First-principles data

Task: estimate the r2SCAN+rVV10 result for ZrCp(NMe2)3 adsorbed on Si(100)-(2×1), with one OH and one H on each dimer, and every OH on the same side of the row (coverage 0.85 per nm², reacted: ZrC11H24N3 (with H from the surface, on O)) (remark: not checked against measurements; other products may be lower).
Answer: reactive adsorption energy from the gas (negative if exothermic) -2.55 eV

Task: estimate the DFT (r2SCAN) result for a nickel atom occupying a silicon lattice site in sinoite (disilicon dinitride oxide) (lowest formation energy configuration for each q) (remark: not checked against measurements).
Answer: relaxation volume (charge -2, Fermi level at the valence band top) 14.8 Å³ and relaxation volume (charge -2, Fermi level at the conduction band bottom) -6.5 Å³

Task: estimate the r2SCAN-D4//PBE0-D3(BJ) result for the gas-phase reaction CH3N(CH3)CHCH2 → CH3NCHCH2 + CH3.
Answer: reaction enthalpy at 298 K 251.5 kJ/mol

Task: estimate the HSE06-D3(BJ)//r2SCAN+rVV10 result for the etch step (*N)2(*NH)SiF + HF(g) → (*N)2SiF2···*NH2 (HF adding across the Si-N back bond (to *NH); biaxially strained by -2%) on β-Si$_{3}$N$_{4}$(0001) surface with 6.0 NH$_{2}$ groups and 6.0 NH groups per nm² (1.44 nm² supercell) (remark: not checked against measurements).
Answer: adsorption energy before reaction (negative if bound) -0.46 eV and reaction energy (from the separated reactants to the product) 0.29 eV

Task: estimate the r2SCAN+rVV10 with HSE06 band edges result for a nitrogen atom occupying an antimony lattice site in zincblende gallium antimonide (F$\bar{4}$3m, no. 216) (remark: a charge may not be stable; a further charge may be stable).
Answer: lowest stable charge -2 e

Task: estimate the LAK on r2SCAN geometries result for a Ga atom (neighbours O at 1.82, 1.83, 1.84 and 1.86 Å; nearest metal Ga at 3.04 Å; 2.51 Å from the defect) at interstitial H (charge 0; as H on metal; nearest metals Zn at 1.7 Å, In at 2.4 Å, Ga at 2.5 Å, Ga at 2.6 Å and In at 3.0 Å) in amorphous InGaZnO4 (cooled at 3 K/ps) (remark: a learned potential made the glass; this form is never the stable one in HSE06).
Answer: net s spin on the atom (in its PAW sphere) -0.002 electrons, net p spin on the atom (in its PAW sphere) -0.003 electrons and net d spin on the atom (in its PAW sphere) -0.001 electrons

Q: What does PW6B95-D3(BJ)//ωB97X-D3(BJ) give for the product adduct in the gas-phase ligand-exchange reaction of TiCl$_{4}$ with Zn(C$_{2}$H$_{5}$)$_{2}$ to give Ti(C$_{2}$H$_{5}$)Cl$_{3}$ and Zn(C$_{2}$H$_{5}$)Cl (singlet spin state) (remark: not checked against measurements)?
A: The enthalpy at 298 K relative to the separated reactants is -72.0 kJ/mol.

Q: What does harmonic transition-state theory on r2SCAN+rVV10//rev-vdW-DF2 give for the reaction Al(CH3)3Cl* + TiCpCl2* → Ti(CH3)CpCl2* + Al(CH3)2Cl* on Al-terminated γ-TiAl(110) (remark: the same calculation in rev-vdW-DF2 missed its lab check on barriers; the energy of spin polarization is rev-vdW-DF2's; only an estimate, as no saddle converged; the slab's lower magnetic state isn't used)?
A: The log10 of the backward rate constant in s⁻¹ (300 °C, per site at unit coverages) is 0.4.

Task: estimate the r2SCAN with a full core hole result for an O atom (neighbours Ga at 1.85 Å (which has 4 O), In at 2.09 Å (6 O), In at 2.10 Å (6 O)) in non-crystalline In–Ga–Zn oxide with [In]:[Ga]:[Zn] = 3:1:1 (melt-quench model no. 1, without defects, 1 eV smearing, energy calibration from the experimental ZnO peak position) (remark: not checked against measurements; a learned potential made the glass).
Answer: peak cross-section of the O K-edge absorption (1st of 3 peaks) 0.83 Mb, peak cross-section of the O K-edge absorption (2nd of 3 peaks) 1.05 Mb and peak cross-section of the O K-edge absorption (3rd of 3 peaks) 0.31 Mb

Task: estimate the B3LYP-D4/C-PCM result for the first transition state in the aqueous cleavage of the Si-Si bond of SiH2(OH)-Si(OH)3 (a cluster model of silicon) by OH⁻ (3 further explicit waters, etchant at 1 mol/L, associative path; at this point: Si-O forms and 2 H transfers).
Answer: Si-Si distance (bond to the leaving group) 2.358 Å, magnitude of the imaginary frequency 844 cm-1, Si-O distance (forming bond) 2.819 Å and angle between the forming bond and the bond to the leaving group 77 degrees

Q: What does RPBE on rescaled rev-vdW-DF2 geometries give for the O_Si defect 0.3 Å beneath the Ni/Si-terminated (111) surface of NiSi (shortest axis b, longest axis c, oxygen relaxes out of the lattice site) (remark: the same calculation in rev-vdW-DF2 missed its lab check on pure metals; reference state: a whole plane shifted sideways, so it may depend on the slab's size)?
A: The segregation energy (from the like site 4.9 Å deep, negative if this site is favored) is -2.71 eV.

Task: estimate the HSE06+rVV10 on r2SCAN+rVV10 geometries result for one Pt atom on defect-free freestanding single-layer 1T-SnS$_{2}$ (remark: not checked against measurements).
Answer: barrier to pass through the sheet from where it lands 2.23 eV

Task: estimate the TASK result for an As DB (AsGaIn back-bonded) near Al$_{2}$O$_{3}$/In$_{0.5}$Ga$_{0.5}$As(001) with As termination (depth 1.3 Å in In$_{0.5}$Ga$_{0.5}$As from interface 2, between its lower As-terminated (001) face and Al$_{2}$O$_{3}$) (remark: one site in one model; one charge is only metastable; the same calculation in HSE06 failed its lab check on Si and SiC).
Answer: transition level above valence band of In0.5Ga0.5As (0/-1) -0.40 eV

Q: What does rev-vdW-DF2 give for the reaction cyclo[CH2CHCHCHCHCH]* → C6H6* + H* on Ru(10-15) (remark: this method missed its lab check)?
A: The activation barrier from the adsorbed reactant is 0.32 eV.

Task: estimate the ωB97M-V//ωB97X-D3(BJ) result for loss of O⁻ from gaseous NbO$_{2}$F⁻ to give NbOF (remark: not checked against measurements).
Answer: dissociation energy at 0 K 7.49 eV

Q: What does CCSD(T)//ωB97X-D3(BJ) give for the gas-phase ion-pair formation e⁻ + TeH(NHMe) → Te(NHMe)⁺ + H⁻ + e⁻ (remark: not checked against measurements; a ground state's spin is unsure)?
A: The thermochemical threshold energy at 0 K is 9.53 eV.

Q: What does hybrid DFT (HSE06) give for Al_Ga-F complex near the a-Al$_{2}$O$_{3}$/a-InGaZnO$_{4}$ interface (distance from interface 1 into the amorphous InGaZnO$_{4}$: 6.3 Å) (remark: one site in one model)?
A: The net spin moment (charge state 0) is 1 μB and the largest Hirshfeld spin of one atom, on O (charge state 0) is 0.49 μB.

Task: estimate the DD-PBE0 on r2SCAN geometries result for an isolated Na atom dissolved interstitially in an amorphous Si-rich SiN:H dielectric (H atomic fraction 13%) (charge q = +1, E$_{F}$ − E$_{VBM}$ = E$_{g}$/2, mean of the per-cell minimum-energy sites) (remark: not checked against measurements; the glass is a bond-switching model).
Answer: solution energy (against a free Na atom) -1.77 eV

Q: What does DD-RSH-CAM give for a silicon atom occupying an oxygen lattice site in α-alumina (R$\bar{3}$c, no. 167)?
A: The distance from the Si atom to its nearest neighbour, Al (charge -1) is 2.13 Å, the displacement of the Si atom from the lattice site (charge -1) is 0.20 Å, the distance from the Si atom to its nearest neighbour, Al (charge -2) is 2.11 Å and the displacement of the Si atom from the lattice site (charge -2) is 0.18 Å.

Q: What does ωB97M(2)//PBE0-D3(BJ) give for the gas-phase reaction [Y(OtBu)3]2 → 2 Y(OtBu)3 (remark: not checked against measurements)?
A: The dissociation enthalpy at 298 K is 300.4 kJ/mol.

Q: What does r2SCAN+rVV10 give for Ca-doped BaTiO$_{3}$ perovskite (6 Ca replacing Ba per 8 f.u.) (unstressed P42mc structure, one quasi-random configuration, a ≤ b ≤ c in pseudocubic notation) (remark: not checked against measurements; the perovskite cell's tilts and polarity may come from its cation order; includes local shifts around the defects)?
A: The mean polar displacement of Ti along a is 0.000 Å, the mean polar displacement of Ti along b is 0.000 Å and the mean polar displacement of Ti along c is 0.162 Å.

Q: What does TASK on r2SCAN geometries give for ZnO (P63mc) with Nb on 2.08% of the Zn sites (8.8×10²⁰ cm⁻³) (periodic array of neutral dopants, at the undoped r2SCAN lattice, site symmetry m, no spin-orbit coupling) (remark: not checked against measurements; another form is close in energy, and other methods may prefer it; dopant states pin the Fermi level, so the carrier count is an estimate)?
A: The dopant scattering potential for electrons (rms matrix element times cell volume, between states 0.60 Å⁻¹ apart and 1.05 eV from the band edge) is 39 eV Å³.

Task: estimate the r2SCAN+rVV10 result for wurtzite AlN with Sc on 16.7% of the cation sites ((0001) film at -3% biaxial strain, one quasi-random Al40Sc8N48 cell) (remark: this method missed its lab check).
Answer: electromechanical coupling kt² 4.3 %

Q: What does DD-r2SCAN give for a mercury atom occupying a silicon lattice site in zincblende Si$_{0.5}$Ge$_{0.5}$ (alloy with ordered site occupancies, energetically preferred defect structure taken separately for each charge) (remark: not checked against measurements)?
A: The isotropic principal value of the elastic dipole (positive if it expands the crystal) (charge -2, Fermi level at the valence band top) is 6.1 eV.

Q: What does rev-vdW-DF2 give for an adlayer of N(CH3)2 on Mo/Si-terminated tetragonal MoSi2(110) (1.25 nm² cell) (remark: not checked against measurements; the surface itself rearranges; a forced packing, past saturation)?
A: The mean formation energy per adsorbate (7.2 per nm², against CH4(g), NH3(g) and H2(g)) is 2.55 eV.

Q: What does r2SCAN+rVV10 give for one Zn atom on defect-free freestanding single-layer 1T-HfSe$_{2}$ (TS for passing through the sheet)?
A: The distance from the sheet's mid-plane is 0.22 Å, the Bader charge of Zn is 0.48 e, the shortest Zn-Se distance is 2.24 Å, the shortest Zn-Hf distance is 2.56 Å and the deformation energy of the sheet is 3.18 eV.

Task: estimate the rev-vdW-DF2 on r2SCAN+rVV10 geometries result for one Zn atom on free-standing monolayer 1H-WS2 with two neighbouring empty S columns (remark: the same calculation in r2SCAN+rVV10 missed its lab check).
Answer: binding energy (at its deepest site, against the free atom, positive if bound) 0.53 eV, energy relative to the free atom (at the transition state for passing through) 1.56 eV, energy relative to an adatom on the pristine sheet (at its deepest site) -0.39 eV and energy relative to an adatom on the pristine sheet (at the transition state for passing through) 1.70 eV

Task: estimate the rev-vdW-DF2//r2SCAN+rVV10 result for the reaction O-MoF5* + H2O → O-MoF4(OH)* + HF (co-reactant's ligand exchange; following O-H* + MoF6 → O-MoF5* + HF; the grafted Mo is bonded to two O of the surface) on hydroxylated monoclinic HfO2(-111), with 2.3 terminal OH and 2.3 bridging OH per nm² (1.31 nm² cell) (remark: r2SCAN+rVV10 missed its lab check on barriers; a higher saddle may lie on the way; the barrier may be largely the molecule's release from another site; the reference surface relaxed to a lower form).
Answer: activation barrier (from the adsorbed state) 1.80 eV, transition-state energy (relative to the separated reactants) 0.49 eV and reverse barrier (from the adsorbed products) 0.89 eV

Task: estimate the r2SCAN with HSE06 band edges result for a platinum atom occupying a zinc lattice site in wurtzite zinc oxide (P6$_{3}$mc, no. 186) (remark: spin-orbit coupling matters here, and is left out; less sure for a partly filled d or f shell; a charge may not be stable; an unsure finite-size correction; the host's gap may be too narrow).
Answer: transition level above valence band (+3/+2) 0.14 eV and transition level below conduction band (+3/+2) 2.40 eV

Q: What does DFT (r2SCAN) give for S substituting for Sc at the Σ5 (210)[001] symmetric tilt grain boundary in L12 Al3Sc (substituting on the most compressed Sc site, one solute atom per 1.12 nm²) (remark: not checked against measurements; the solute relaxes over 1 Å off that site)?
A: The segregation energy from a substitutional site in bulk Al3Sc (negative if bound) is -1.31 eV.

Q: What does DFT (r2SCAN) give for one H atom captured in an O vacancy in a-InGaZnO_x (In:Ga:Zn = 1:2:1) (q = -1, H–Ga = 1.58 Å, nearest O at 2.49 Å from H) (remark: a learned potential made the glass; this method's wavenumbers just missed their lab check)?
A: The highest harmonic wavenumber of H is 1792 cm-1 and the Bader charge of H is -0.44 e.

Q: What does r2SCAN+rVV10 give for (Ru_MoV_S) pair in suspended monolayer 2H-MoS$_{2}$ (remark: a lower bound, as the guest's own compounds aren't counted; not checked against measurements)?
A: The formation energy when neutral (Mo-rich, with Ru from hcp Ru) is 2.96 eV and the formation energy when neutral (S-rich, with Ru from hcp Ru) is 1.57 eV.